First-principles data

compound  space group  method  N(E) within ~0.2 eV of E_F [states/eV per atom]
tetragonal CSi3  P-4m2  hybrid DFT (HSE06)  0.046